DFT results

- B₂CS [I4̄2d]: r2SCAN meta-GGA formation energy -0.23 eV/atom
- YCuSi2 [Cmcm]: r2SCAN meta-GGA formation energy -0.63 eV/atom